Simulation summary

- amorphous Al2O3 covered by CaRu: r²SCAN with HSE06 band edges (remark: a learned potential made the glass; doubtful) p-type SBH 5.08 eV